Simulation summary

BEEF-vdW gives the As_{Se} defect (site 2 of 3) in triclinic Pt5 Se6 Te4 in P1̄, #2 (1 in 12) a N(E) within ~0.4 eV of EF of 0.337 states/eV per atom.
PBEsol predicts that the V_{Hf} (q = 0) defect (site 2 of 2) in rhombohedral As1 Hf2 P1 in R3m, #160 (52-atom cell) has a N(E) within ~0.4 eV of EF of 0.259 states/eV per atom.
r2SCAN predicts that the B_{C} defect (site 1 of 2) in hexagonal As1 C3 Ti4 in P6₃/mmc, #194 (16.7% B) has a N(E) within ~0.4 eV of EF of 0.348 states/eV per atom.
BEEF-vdW gives TaW2Mo in Pmmm a N(E) within ~0.4 eV of EF of 0.462 states/eV per atom.
r2SCAN gives orthorhombic Al6 Pt1 Rh5 in Cmmm, #65 a N(E) within ~0.4 eV of EF of 0.304 states/eV per atom.
HSE06 gives monoclinic C6 Ti5 Zr1 in C2/m, #12 a N(E) within ~0.4 eV of EF of 0.104 states/eV per atom.
r²SCAN+SOC gives the Rh_{Ga} (q = 0) defect in rhombohedral Al1 Ga2 Rh4 Y1 in R3̄m, #166 (32-atom cell) a N(E) within ~0.4 eV of EF of 0.354 states/eV per atom.
r2SCAN predicts that tetragonal As4 Cd1 La2 in P4̄m2, #115 has a N(E) within ~0.4 eV of EF of 0.215 states/eV per atom.
r2SCAN gives a neutral Zr vacancy in Zr3SnTe8 in P63mc (24-atom cell) a N(E) within ~0.4 eV of EF of 0.343 states/eV per atom.
HSE06 predicts that the V_{Sc} (q = 0) defect (next to 2 As, 3 Bi and 1 P) in monoclinic As1 Bi2 P1 Sc4 in P2/m, #10 (32-atom cell) has a N(E) within ~0.4 eV of EF of 0.239 states/eV per atom.
r2SCAN gives a neutral H interstitial in ScHf3N2 in P-3m1 (36-atom cell) a N(E) within ~0.4 eV of EF of 0.617 states/eV per atom.
r2SCAN predicts that orthorhombic Al2 Cu1 O4 in Fddd, #70 (remark: doubtful: it relaxed to a cell whose proportions differ from the given one's by over 8%) has a N(E) within ~0.4 eV of EF of 0.125 states/eV per atom, a DOS spin polarization near EF of -92.16 % and a maximum local spin moment of 0.715 μ_B.